{"compound": "intermediate of the gas-phase silylation Rh(cod)Cp + SiH4 → Rh(SiH3)(cod) + CpH", "system": "singlet, whose only reacting bonds are the old Rh-C and the new Rh-Si; cod: 1,5-cyclooctadiene", "method": "ωB97X-D3(BJ)", "S − S(separated reactants) at 298 K and 1 bar [J/(mol K)]": -140.0, "Rh–H distance for the extra bond between the two reactants [Å]": 1.56, "Rh-H MBO (additional reactant–reactant bond)": 0.74, "C–Si distance for the extra bond between the two reactants [Å]": 2.82, "C-Si MBO (additional reactant–reactant bond)": 0.12, "net Hirshfeld charge on the first reactant moiety [e]": 0.18}
{"compound": "Mo(110)/a-Al2O3/Mo(110)", "system": "model's only Mo atom bonded to eight Mo, two Al and one O in the electrode in a stack", "method": "PBEsol on r²SCAN geometries", "remark": "atoms' shifts narrowly missed their lab check; one small model of the interface; the stack has a lower, rebuilt form", "initial-state ΔE_B(Mo 3d) relative to the mean E_B inside the electrode [eV]": 0.01}
{"compound": "rhombohedral Sb2Te3", "space_group": "R-3m", "system": "interstitial F", "method": "DD-RSH-CAM + a hydrogenic model with r²SCAN's band mass", "remark": "an unsure finite-size correction; a lower state may be missing; spin-orbit coupling matters here, and is left out; this method missed its lab check", "(−/0) defect level above the top of the valence band [eV]": 0.00, "(−/0) defect level below the bottom of the conduction band [eV]": 0.28}
{"compound": "amorphous SiO2 with 4.1 F per nm²", "system": "surface Si atom (bonded to 2 F and 2 O; 1.5 Å below the surface's top heavy atom)", "method": "r²SCAN ΔSCF on r²SCAN+rVV10 geometries", "remark": "its lab check passed, but had no case like this; one small patch, and a learned potential made the glass; the surface is metastable, as it has a lower form", "E_B(Si 2p3/2) (E_vac = 0, calibrated to one experimental line) [eV]": 110.30, "binding energy offset of the silicon 2p3/2 photoemission peak from the substrate's own peak [eV]": 0.79, "initial-state component of the Si 2p3/2 binding energy shift with respect to the substrate line [eV]": 0.28, "relaxation contribution to the Si 2p3/2 chemical shift with respect to the substrate peak [eV]": 0.51}
{"compound": "CO2 on a-Si3N4 with 4.3 NH2 and 4.3 NH per nm²", "system": "intact molecule, surface coverage 0.86 nm^-2", "method": "r²SCAN+rVV10", "remark": "not checked against measurements; one small patch, and a learned potential made the glass; the surface is metastable, as it has a lower form; at best metastable, as a reacted form is lower in r2SCAN+rVV10", "E_ad (negative values indicate attraction to the surface) [eV]": -0.46}
{"compound": "clean ruthenium (0001) surface", "system": "2,2,6,6-tetramethyl-3,5-heptanedione (enol) adsorbed, A = 1.57 nm² per cell", "method": "transition-state theory on r²SCAN+rVV10", "Arrhenius parameter E_a of molecular desorption at 250 °C [eV]": 2.54, "log10(A_des / s⁻¹) for molecular desorption at 250 °C": 20.3, "log10 of the molecular desorption rate constant in s⁻¹ at 150 °C": -10.0, "log10 of the molecular desorption rate constant in s⁻¹ at 250 °C": -4.2, "log10 of the molecular desorption rate constant in s⁻¹ at 350 °C": -0.3, "log10 of the molecular desorption rate constant in s⁻¹ at 450 °C": 2.5}
{"compound": "gas-phase silylation InCp + SiH4 → In(SiH3) + CpH", "method": "transition-state theory with Eckart tunneling on PBE0-D3(BJ)//ωB97X-D3(BJ)", "remark": "not checked against measurements", "log₁₀[k_∞(100 °C)/(cm³ molec⁻¹ s⁻¹)]": -35.6, "log₁₀[k_∞(200 °C)/(cm³ molec⁻¹ s⁻¹)]": -30.7, "log₁₀[k_∞(300 °C)/(cm³ molec⁻¹ s⁻¹)]": -27.4, "log₁₀[k_∞(400 °C)/(cm³ molec⁻¹ s⁻¹)]": -25.0}
{"compound": "reduced-density amorphous InGaZnO4 (ρ = 4.75 g cm⁻³)", "system": "Zn atom (bonded to 3 O; to 4 O without the defect; 2.24 Å from the defect) at an O vacancy (charge 0; the missing O was bonded to 1 In, 1 Ga and 1 Zn; nearest metals Ga at 1.5 Å, In at 1.9 Å, Zn at 2.2 Å, Ga at 3.3 Å and Ga at 3.4 Å)", "method": "DFT (r2SCAN)", "remark": "such values missed their lab check; a learned potential made the glass", "nuclear quadrupole coupling constant C_Q of ⁶⁷Zn [MHz]": 50.2, "quadrupolar asymmetry parameter η_Q": 0.56}